First-principles data

crystal & space group & case & theory & remark & result \\
\hline
trigonal MoS$_3$Se$_3$Sn$_2$ & #156 & at 0.5 GPa & LDA & doubtful & DOS within ~0.2 eV of E$_F$ 0.205 states/eV per atom \\
tetragonal IrMn & #123 & - & LDA & - & DOS within ~0.2 eV of E$_F$ 1.184 states/eV per atom; Fermi velocity averaged over the Fermi surface 4.390 10⁵ m/s; spin polarisation near the Fermi level -1.83 % \\
orthorhombic Mo$_3$NbW & #42 & +2% biaxial strain in the (001) plane, other dimensions held & PBEsol & - & DOS within ~0.2 eV of E$_F$ 0.522 states/eV per atom; avg. in-plane stress (+ = tension) 11.00 GPa \\
tetragonal silver bismuth selenide (AgBiSe$_2$) & #123 & - & revPBE+D3(BJ) & - & DOS within ~0.2 eV of E$_F$ 0.270 states/eV per atom \\
monoclinic Ni$_3$Sn$_4$ & #12 & at 6 GPa & LAK & - & DOS within ~0.2 eV of E$_F$ 0.365 states/eV per atom \\
TiTa3C4 & P3m1 & - & PBE & - & DOS within ~0.2 eV of E$_F$ 0.496 states/eV per atom \\
orthorhombic AsCl$_2$Cu$_3$P$_2$ & #42 & - & PBE+U & - & DOS within ~0.2 eV of E$_F$ 0.377 states/eV per atom \\
trigonal GaGe$_2$SbTe$_5$ & #156 & +1.5% biaxial strain in the (0001) plane & LDA & doubtful & DOS within ~0.2 eV of E$_F$ 0.251 states/eV per atom \\